Computed values

Within a learned potential, on a structure that the potential relaxed and DFT didn't, titanium gallium phosphide (Ti₅Ga₂P) [I4/mcm] is found to have a volume by a learned potential, on a structure that it relaxed and DFT didn't of 15.45 Å³ per atom, a formation energy by a learned potential, on a structure that it relaxed and DFT didn't of -0.645 eV per atom and an energy above rivals by a learned potential, on a structure that it relaxed and DFT didn't of 57 meV per atom.

Within diffusion Monte Carlo on cohesion (with LDA's fixed nodes, against r²SCAN), Sc₂Be₂C₂S [P6₃/mmc] is found to have a correction by diffusion Monte Carlo to the cohesive energy of -0.21 eV per atom.

Within r²SCAN, tungsten molybdenum nitride (W₂MoN₆) [Cmcm] is found to have a volume of 9.5 Å³/atom.

BeSiN₂ [R-3m] was studied in r²SCAN, where its density equals 3.89 g/cm³, its energy above competing phases equals 555 meV/atom and its cohesive energy equals 5.36 eV/atom. Measurements on BeSiN2 (wurtzite, P63mc) find a density of 3.12 g/cm³ (pycnometric).

Within r²SCAN, lanthanum osmium oxide (La₃Os₃O₁₁) [Pn-3] is found to have a bulk modulus of 177 GPa.

intermetallic WOs₇ [P-6m2] was studied in the RPA on the bulk modulus (on r²SCAN's orbitals), where its bulk modulus by the RPA equals 395 GPa.

Within r²SCAN+rVV10, Ga7Te10 [R32] is found to have a density of 5.48 g/cm³, an energy above competing phases of -2 meV/atom and a cohesive energy of 3.11 eV/atom.

Sr2NiGa5Si [Pma2] was studied in r²SCAN, where its density equals 5.39 g/cm³, its energy above competing phases equals 39 meV/atom, its cohesive energy equals 3.51 eV/atom and its states at Fermi level equals 0.33 per eV per atom.

Within r²SCAN+rVV10, Cu₄OI₂ [Cm] is found to have a volume of 20.7 Å³/atom.

Cu2ZnO2 [P21] was studied in r²SCAN, where its formation energy equals -0.90 eV/atom.

Within diffusion Monte Carlo on cohesion (with LDA's fixed nodes), SbO(PO₄) [C2/c] is found to have a cohesive energy by diffusion Monte Carlo of 4.86 eV per atom.

barium bismuth oxide (Ba₃BiO₆) [P2₁/c] was studied in r²SCAN, where its bulk modulus equals 82 GPa.

Within r²SCAN, Sc₄Mo₂C₃O₃ [P-3m1] is found to have a bulk modulus of 224 GPa.

CaZn3Fe8O16 [C2] was studied in HSE (remark: the magnetic order is undecided), where its largest atomic moment equals 4.05 μB, its magnetisation equals 1.14 T and its lead of parallel spins over the best other order equals -74 meV per magnetic atom.

Within r²SCANh, Be₁₉B₂C₉ [R3m] is found to have a formation energy of -0.26 eV/atom.

Within r²SCAN with spin-orbit coupling, self-consistent, intermetallic Mn₇OsIr₂Ga₂ [P-4m2] is found to have a self-consistent anisotropy constant K in r2SCAN of 10.71 MJ/m³ and a self-consistent anisotropy energy per magnetic atom in r2SCAN of 1.586 meV.

yttrium protactinium oxide (YPaO₄) [I4₁/amd] was studied in r²SCAN, where its formation energy equals -4.02 eV/atom.

intermetallic Ti₂Fe₃Al [Cmcm] was studied in r²SCAN, where its shear modulus equals 89 GPa and its Young's modulus equals 218 GPa.

CuZrSbO₅ [Pc] was studied in r²SCAN+rVV10, where its formation energy equals -2.17 eV/atom.

Within r²SCAN+rVV10, MgS₂O₆F₂ [P-3] is found to have a calculated band gap of 7.01 eV.

LiInSi2N4 [Pc] was studied in HSE, where its calculated band gap equals 4.06 eV.

A (102) slab of ZrTi₃CrMn₃Fe₄ [Pm] was studied in r²SCAN, where its surface energy equals 2.31 J/m2.

The (211) surface of NaTlBr4 [P212121] was studied in r²SCAN+rVV10, where its surface energy equals 0.19 J/m2.

Within r²SCAN, Li8Zn2Ni6O15 [I4/mmm] is found to have a density of 5.04 g/cm³, an energy above competing phases of 55 meV/atom, a cohesive energy of 4.33 eV/atom and a states at Fermi level of 0.16 per eV per atom.